{"compound": "Si0.5Ge0.5(100) 2×1 with a single F bonded to each dimer atom", "system": "etch step F(g) → F (on the site's own Ge), with none of the surface's bonds parted (the first reaction of F• near the Ge-Ge back bond of (*Ge)2GeF2; once the site has reacted with 1 F2), A = 1.22 nm² per surface cell", "method": "r2SCAN+rVV10", "remark": "this method missed its lab check on barriers; a barrierless path may exist; another bond may react more easily; its electronic state is in doubt; one random arrangement of the alloy; semilocal DFT tends to lower or remove radicals' barriers; the etchant has already bound at the start; the saddle covers only part of the step; the saddle may be that of another motion", "reverse barrier [eV]": 0.29}
{"compound": "mono-H-terminated Si(111), one H per top-layer Si", "system": "etch step (*Si)GeBr3 + Br(g) → *Si• + GeBr4(g) (Br• breaking the last Ge-Si back bond, from the Ge side), A = 1.15 nm² per surface cell", "method": "HSE06-D3(BJ)//r2SCAN+rVV10", "remark": "this method missed its lab check on barriers; a barrierless path may exist; semilocal DFT tends to lower or remove radicals' barriers; the saddle covers only a later part of the step; the saddle covers only part of the step", "reverse barrier (from the adsorbed products) [eV]": 0.83}